First-principles data

Within r²SCAN, with a core hole, VSb$_{2}$I$_{2}$ (#164) (element: Sb) is found to have a mean Sb 3d5/2 core-level binding energy from core-hole calculations of 527.71 eV and a largest Sb 3d5/2 core-level shift between any two sites of 0.00 eV.
LaMnSi (#129) was studied in HSE06, where its volume equals 22.8 Å3/atom.
Sr$_{2}$Hf$_{3}$N$_{5}$ (#11) was studied in r2SCAN, where its shear elastic modulus equals 121 GPa and its Young's modulus E equals 287 GPa.
BiTa$_{3}$O$_{9}$ (#11) was studied in HSE06, where its calculated smallest direct band-gap energy E$_{g}$,dir equals 4.27 eV, its calculated E$_{g}$ (with SOC) equals 4.07 eV, its ρ equals 8.82 g cm⁻³ and its energy relative to the most stable decomposition products equals 12 meV per atom.
Within r2SCAN, NaSr$_{2}$YMg$_{8}$N$_{8}$ (#12) is found to have a shear elastic modulus of 77 GPa and a Young's modulus E of 186 GPa.
Experiment gives MgSe (zinc blende, F-43m) a band gap of 4.05 eV (300 K). rocksalt magnesium selenide (#225) was studied in DD-r²SCANH with spin-orbit coupling, where its calculated energy gap equals 3.24 eV.
Within r2SCAN, Zn2Al2S5 (I-4m2) is found to have an E$_{form}$ of -1.06 eV/atom.
Within r2SCAN, the (010) surface of Cu$_{2}$SeS (#33) is found to have a work function Φ of 5.86 eV.
Within BEEF-vdW, on RPBE's structures, the (010) surface of NbGaGe (Cmcm) (slab: large) is found to have an energy of adsorption E$_{ad}$ of hydrogen at the BEEF-vdW level of 0.14 eV, an energy of adsorption E$_{ad}$ of nitrogen at the BEEF-vdW level of 0.74 eV and a difference in adsorption energies ΔE$_{ads}$(H) − ΔE$_{ads}$(N) at the BEEF-vdW level of -0.60 eV.
Within r2SCAN, Ni$_{27}$Bi$_{15}$S$_{16}$ (#1) is found to have a bulk modulus B of 70 GPa.
The (110) surface of UNiSi$_{2}$ (#63) was studied in r2SCAN, where its work function Φ equals 3.03 eV.
NaTl$_{23}$Cu$_{7}$MoBr$_{48}$ (#2) was studied in r²SCAN+U+rVV10, where its calculated energy gap equals 0.28 eV.